Calculated properties

Task: estimate the r2SCAN+rVV10 result for Zn/F co-substituted rutile TiO2 (1 Ti-site Zn and 2 O-site F per 16 f.u.) (zero-stress geometry in C2/m, lowest-energy atomic arrangement found, directions of the perfect rutile cell, taking a ≤ b) (remark: not checked against measurements; functionals disagree on whether it's polar; undoped rutile TiO2 comes out much too soft; includes local shifts around the defects).
Answer: ionic polarization calculated from formal charges 0.0 μC cm⁻²

Task: estimate the ωB97X-D3(BJ) result for the gas-phase protonolysis TS for RuF5 + (CH3)3CNH2 → Ru((CH3)3CNH)F4 + HF (on the doublet surface) (remark: spin-contaminated).
Answer: r_Ru–F (breaking bond) 2.19 angstrom, Mayer bond order of the breaking Ru–F bond 0.42, r_H–N (breaking bond) 1.45 angstrom, Mayer bond order of the breaking H–N bond 0.25, Ru-N distance (forming bond) 1.93 angstrom and Ru–N Mayer bond order (forming bond) 0.94

Task: estimate the optB88-vdW//rev-vdW-DF2 result for HCOOH* → COOH* + H*, Ru(10-15), 2.4 Me-amd nm⁻² precoverage (1.69 nm² cell, Me-amd: N,N'-dimethylacetamidinate) (remark: not checked against measurements).
Answer: ΔE_rxn (species adsorbed separately) -0.96 eV

Q: What does rev-vdW-DF2 give for the reaction Ru(dmbd)(CO)3* → Ru(dmbd)(CO)2* + CO* on Al-terminated RuAl(100) precovered with 1.2 dmbd per nm² (1.61 nm² cell, dmbd: 2,3-dimethylbutadiene) (remark: the barrier may be far too high, as the path may not begin at the reactant's lowest pose; the saddle has no imaginary mode on a rigid slab)?
A: The d(Ru–C) at the transition state for the bond being cleaved is 2.77 angstrom, the transition-state net Bader charge of the adsorbate is -2.57 e and the ΔZPE‡ (forward) is -0.03 eV.

Task: estimate the rev-vdW-DF2 result for CH3/Al-terminated Al3Ti(110) with an F precoverage of 15.0 nm⁻² (surface cell area 1.4 nm²) (remark: the surface itself rearranges; the layer rearranges into a lower form than its reference; may include a further rebuilding of the surface).
Answer: adsorbate net charge from Bader charge analysis -0.69 e, Δφ on adsorption -0.01 eV and upper end of the adsorbate's harmonic vibrational spectrum 3034 cm⁻¹

Q: What does GGA-PBEsol give for Al3Nb in I4/mmm (D0₂₂, uniaxial tension along [111], other stresses relaxed) (remark: not checked against measurements; in r2SCAN an instability sets in before the peak)?
A: The ε_eng at peak tensile stress is 20 %.

Q: What does RPBE on rescaled r2SCAN geometries give for Cl bound to a monovacancy in W in Pm-3n (the lowest of the inequivalent W sites, equilibrium vacancy concentration, 1 bar each of HCl and H2, compound formation suppressed) (remark: not checked against measurements)?
A: The base-10 logarithm of the solid solubility of chlorine at 100 °C in atoms per matrix atom is -80.4, the base-10 logarithm of the solid solubility of chlorine at 400 °C in atoms per matrix atom is -46.5 and the base-10 logarithm of the solid solubility of chlorine at 800 °C in atoms per matrix atom is -30.7.

Task: estimate the r2SCAN ΔSCF on HSE06 geometries result for an O atom (bonded to 2 Hf at 1.97 to 2.03 Å and 1 Zn at 2.16 Å; 5.2 Å from the defect's centre; 1.3 Å into the amorphous HfO2 from the interface) at an O vacancy with added 2 H (charge +2; 0.4 Å into the amorphous In3GaZn2O8 from the interface) in a stack of amorphous In3GaZn2O8 capped with amorphous HfO2 (remark: atoms' shifts narrowly missed their lab check; one small model of the interface).
Answer: O 1s chemical shift from the average binding energy in the bulk-like region of the amorphous HfO2 in the absence of the defect -0.24 eV

Q: What does HSE06 on r2SCAN geometries give for an O atom (bonded to 2 In and 2 Zn; 2.91 Å from the defect) at an O vacancy holding one H (charge -1; as H on metal; the missing O was bonded to 4 In; nearest metals In at 1.5 Å, In at 2.1 Å, In at 2.2 Å, In at 2.5 Å and Zn at 3.7 Å) in amorphous In-Ga-Zn-O (In:Ga:Zn = 5:1:6) (remark: such values missed their lab check; a learned potential made the glass; it may ionize in a larger cell; metals trap two of the electrons, and in HSE06 such forms are almost never as stable as charge +1)?
A: The ¹⁷O quadrupolar coupling constant C_Q is -3.12 MHz.

Task: estimate the r2SCAN+rVV10 result for the band of the Si-O stretch of OH bonded to Si (mixed with the motion of the slab's own bonds; the lower in wavenumber of 2 such; 4 modes per cell) at the reacting site before the step O-H* + SiMe3(NEt2) → O-SiMe2(NEt2)* + CH4 on amorphous SiO2 surface carrying 4.1 × 10¹⁴ OH/cm² (cell area 1.5 nm²) (remark: such values missed their lab check in r2SCAN+rVV10; one small patch, and a learned potential made the glass).
Answer: lowest harmonic normal-mode frequency within the band 917 cm⁻¹, harmonic vibrational frequency of the band's highest mode 998 cm⁻¹, harmonic vibrational frequency for an electric field normal to the surface 992 cm⁻¹ and harmonic frequency ω as probed by a surface-parallel IR field 952 cm⁻¹

Task: estimate the rev-vdW-DF2 result for a SnS2-supported HfSSe layer (S-Hf-Se upward) in AbC AcB registry (stacking written from the bottom layer up, anion sites capitalized, lattice mismatch fully accommodated by strain) (remark: not checked against measurements; sensitive to the choice of valence shells).
Answer: interlayer distance between facing atomic planes 3.032 angstrom

Task: estimate the rev-vdW-DF2 result for the transition state for diffusion of F into the Ni/Si-terminated NiSi(111) surface (axes b < a < c, the most weakly bound atom of an adsorbed layer of 10.4 F atoms/nm² (8 per cell), with the others left on the surface, between its most stable site on the surface and that up to 2.15 Å deep) (remark: the saddle leads to a state with another adatom moved).
Answer: higher of the two F vibrational frequencies perpendicular to the path (host atoms fixed) 354 cm⁻¹

Task: estimate the RPBE//r2SCAN+rVV10 result for the etch step (*Si)2(*SiCl)SiCl + FNO(g) → (*Si)(*SiCl)SiClF + *Si(NO) (FNO breaking the Si-Si back bond) on dimerized Si(100)-(2×1) with one terminal Si-Cl bond per dimer atom (1.18 nm² surface cell) (remark: not checked against measurements).
Answer: reactant adsorption energy (negative if bound) 0.59 eV

Task: estimate the r2SCAN on HSE06 geometries result for antisite C on the Si sublattice adjacent to an O-on-C substitution in 4H-SiC (4H polytype, charge +1, spin 1/2, on the hexagonal site of C and the quasi-cubic site of Si, about Cs symmetry, nucleus: Si with 4 C at 1.87 to 1.91 Å, 2.67 Å from the atom with the most spin, mean of 2 alike).
Answer: Voronoi spin population of the atom 0.037 electrons

Q: What does RPBE//rev-vdW-DF2 give for *CH3C(O)2CHC(CH)O + *O → *CH3C(O)2CHC(C)O + *OH on Rh(100)?
A: The activation energy relative to the separately adsorbed reactants is 1.07 eV.

Task: estimate the HSE06 ΔSCF result for an O atom (bonded to 1 Ga at 1.86 Å and 3 Zn at 2.00 to 2.11 Å; 3.3 Å from the defect's centre; 4.2 Å into the amorphous InGaZn4O7 from the interface) at an O vacancy (charge +2; 1.0 Å into the amorphous InGaZn4O7 from the interface) in a stack of amorphous Al2O3 on amorphous InGaZn4O7 (remark: atoms' shifts narrowly missed their lab check; one small model of the interface; includes a wider rearrangement of the stack).
Answer: O 1s chemical shift from the average binding energy in the bulk-like region of the amorphous InGaZn4O7 in the absence of the defect 0.54 eV

Q: What does ωB97X-D3(BJ) give for the gas-phase protonolysis TS for ReCl5 + (CH3)2NNH2 → Re(CH3N(CH3)NH)Cl4 + HCl (reaction in the triplet state)?
A: The r_Re–Cl (breaking bond) is 2.59 angstrom, the Mayer bond order of the breaking Re–Cl bond is 0.50, the r_H–N (breaking bond) is 1.36 angstrom, the Mayer bond order of the breaking H–N bond is 0.29, the Re-N distance (forming bond) is 2.07 angstrom and the Re–N Mayer bond order (forming bond) is 1.29.

Q: What does r²SCAN give for ZrO2 in the polar orthorhombic Pca2_1 structure with Mg replacing 3.12% of the cations and O vacancies on 1.56% (compensating) and 3.12% (uncompensated) of the O sites (at zero stress, single quasirandom Zr31MgO61 supercell without domain walls, tensor axes: 1 long axis, 3 along P (P = 0 in fluorite)) (remark: not checked against measurements)?
A: The stiffness coefficient C11 is 314 GPa, the stiffness coefficient C22 is 365 GPa, the stiffness coefficient C33 is 362 GPa, the stiffness coefficient C23 is 120 GPa, the stiffness coefficient C13 is 96 GPa and the stiffness coefficient C12 is 122 GPa.

Q: What does HSE06 on r2SCAN geometries give for an In atom (neighbours O at 2.11, 2.14, 2.19, 2.21, 2.33 and 2.45 Å; nearest metal Ga at 3.04 Å; 4.19 Å from the defect) at an O vacancy holding one H (charge 0; as H on metal; the missing O was bonded to 2 Ga and 1 Zn; nearest metals Ga at 1.8 Å, Ga at 1.9 Å, Zn at 2.1 Å, Zn at 3.5 Å and In at 3.7 Å) in amorphous In-Ga-Zn-O (In:Ga:Zn = 1:4:1) (remark: not checked against measurements; a learned potential made the glass; it may ionize in a larger cell; this method's Ga and In couplings were 30 to 70% too small in two measured radicals; the isotropic part lacks core polarization; this form is never the stable one in HSE06)?
A: The Fermi contact term for ¹¹⁵In is 53.0 MHz, the principal hyperfine parameter A_ii of ¹¹⁵In (smallest in magnitude) is 52.3 MHz, the second-strongest principal hyperfine coupling to the indium-115 nucleus is 52.5 MHz and the largest-magnitude eigenvalue of the In-115 hyperfine matrix is 54.1 MHz.

Task: estimate the LC-ωPBE-D3(BJ)/SMD//B3LYP-D4 result for HF attack on the Si-Si bond of SiH2(NH2)-SiH3 in water (cluster model of silicon-rich silicon nitride) (associative pathway, 3 additional explicit waters, etchant concentration 1 mol/L) (remark: this method missed its lab check; in ωB97M-V/SMD it lies below a neighboring minimum, so is no barrier from that side).
Answer: ΔG_TS4 relative to the sum of the isolated reactants (transfer of 2 H, T = 25 °C) 34.6 kJ mol⁻¹

Task: estimate the r2SCAN-D4//ωB97X-D3(BJ) result for the gas-phase dissociative ionization e⁻ + BMe2(acac) → BMe(acac)⁺ + CH3 + 2 e⁻ (acac: acetylacetonato) (remark: not checked against measurements).
Answer: thermochemical threshold E_th(0 K) 7.89 eV

Q: What does binary-encounter-Bethe (BEB) theory on G0W0 levels//ωB97X-D3(BJ) give for gaseous B2Cl4 (name: diboron tetrachloride) (remark: not checked against measurements)?
A: The 12 eV total electron ionisation (EI) cross-section is 0.112 Å², the 15 eV total electron ionisation (EI) cross-section is 1.81 Å², the 20 eV total electron ionisation (EI) cross-section is 5.88 Å², the 30 eV total electron ionisation (EI) cross-section is 11.5 Å², the 50 eV total electron ionisation (EI) cross-section is 15.9 Å² and the 70 eV total electron ionisation (EI) cross-section is 16.6 Å².

Task: estimate the LAK on r2SCAN geometries result for an O atom (bonded to 1 Ga and 3 Zn; 2.89 Å from the defect) at an O vacancy (charge +2; the missing O was bonded to 1 In, 1 Ga and 1 Zn; nearest metals Zn at 1.9 Å, In at 2.2 Å, Zn at 2.5 Å, Ga at 3.1 Å and Zn at 3.4 Å) in amorphous InGaZnO4 (cooled at 270 K/ps) (remark: such values missed their lab check; a learned potential made the glass; includes a lasting rearrangement of the glass).
Answer: ¹⁷O quadrupolar coupling constant C_Q 1.78 MHz

Task: estimate the rev-vdW-DF2 result for Ta on one N site 0.8 Å below the N-terminated ε-TaN(10-11) surface (Ta displaced from the lattice site after relaxation).
Answer: perpendicular height of tantalum measured from the outermost atoms of the clean surface 0.58 angstrom, off-site relaxation distance of tantalum 1.52 angstrom, d_min(Ta–N) 2.07 angstrom, d_Ta–Ta (Ta atom to closest Ta) 2.66 angstrom, net Bader charge of Ta 0.19 e and largest host-lattice atomic displacement u_max 0.23 angstrom

Q: What does r2SCAN+rVV10 give for C2/m β-Ga2O3 as a free-standing (-201) film of 6 cation layers (each face with 1 O swapped for 2 Cl apiece per 45 Å² cell, 2 × 1 lateral supercell, indexing cell 12.2 × 3.0 × 5.8 Å) (remark: the same calculation in HSE06 missed its lab check; the k-mesh can miss a band edge)?
A: The ionisation potential from the bulk valence band maximum averaged over the two faces is 8.94 eV.

Q: What does r²SCAN give for a regular Si atom (as a self-trapping site) near the interface of HfO2/nitrided SiO2 on Si(001) (2.3 Å into the amorphous SiO2 from interface 1, the upper (001) face of Si against SiO2, at a site bonded to 4 O, Fermi level at the VBM of Si) (remark: one site in one model; not checked against measurements)?
A: The ΔE_f for charge 0 relative to the neutral site as built is 0.00 eV.

Task: estimate the LC-ωPBE-D3(BJ)/SMD//B3LYP-D4 result for Si–Sb bond cleavage in Si(OH)3–SbH2 (cluster model of Sb-doped Si) by aqueous HF2⁻ (associative pathway, 3 additional explicit waters, etchant concentration 1 mol/L) (remark: this method missed its lab check; in ωB97M-V/SMD it lies below a neighboring minimum, so is no barrier from that side).
Answer: ΔG‡(TS2) with respect to the separated reactants for Si–Sb bond scission at 25 °C 39.5 kJ mol⁻¹

Q: What does r²SCAN give for an O dangling bond backed by one Si near the interface of SiO2 on Si0.75Ge0.25(110) with the in-plane lattice constant of Si (5.7 Å into the amorphous SiO2 from interface 1, total charge 0, reaction: O-H + H′2 → O-H′ + HH′) (remark: one path at one site in one model; the same calculation in HSE06 missed its lab check)?
A: The reactant-state energy measured from the neutral passivated site and a gas-phase H2 molecule at infinite separation is 0.03 eV, the transition-state energy relative to the isolated neutral passivated site and gas-phase H2 is 2.76 eV and the ΔE of the final state (reference: passivated site alone at q = 0 and free H2) is 0.03 eV.

Task: estimate the DD-r2SCAN result for a B monovacancy in c-BN (net spin moment: 2 μB for charge +1, 3 μB for charge 0, metastable defect configuration for charge +1) (remark: may be a broken-symmetry spin state; such values missed their lab check).
Answer: E_em^vert (e⁻ capture, initial q = +1) 5.62 eV, vertical photoionisation energy for electron release from charge state 0 6.35 eV, vertical transition energy for radiative hole capture, initial charge state 0 0.33 eV and vertical photoionisation energy for hole release from charge state +1 1.06 eV

Task: estimate the HSE result for Si on As's site next to a vacancy of As in zinc-blende GaAs in F-43m (charge +1, spin 1/2, about Cs symmetry, nucleus: Ga with 1 Si at 2.35 Å and 2 As at 2.42 Å, 4.32 Å from the atom with the most spin) (remark: this charge is never the stable one; the isotropic part lacks core polarization).
Answer: ⁶⁹Ga isotropic hyperfine coupling 15.0 MHz and ⁶⁹Ga anisotropic hyperfine parameter b (A∥ = a + 2b) 10.4 MHz

Q: What does r2SCAN ΔSCF on r2SCAN+rVV10 geometries give for a C atom (bonded to F and 2 C; one of 2 alike) of intact adsorbed hexafluorobutadiene on Si0.5Ge0.5(100)-p(2×2) (clean, asymmetric-dimer model) (θ = 0.82 nm⁻²) (remark: its lab check passed, but had no case like this; one random arrangement of the alloy; less sure, as electrons probably drifted into a level that the hole pulls down)?
A: The E_B(C 1s) (adsorbate-free surface E_vac = 0, calibrated to one experimental line) is 291.88 eV.

Task: estimate the DD-PBE0 on HSE06 geometries result for a C-on-O substitution adjacent to a Nb-on-Hf substitution in monoclinic HfO2 in P21/c (charge +2, spin 1/2, on the O site with 3 Hf at a mean 2.08 Å, about C1 symmetry, nucleus: Nb with 6 O at 1.99 to 2.19 Å and 1 C at 2.02 Å, part of the defect, 2.02 Å from the atom with the most spin).
Answer: Voronoi spin population of the atom 0.080 electrons